* ScMn6Ga2Sn4 in P6/mmm: r2SCAN ΔE_f -0.20 eV per atom
* NaGaGe2O6 in C2/c: r2SCAN+rVV10 bulk elastic modulus 102 GPa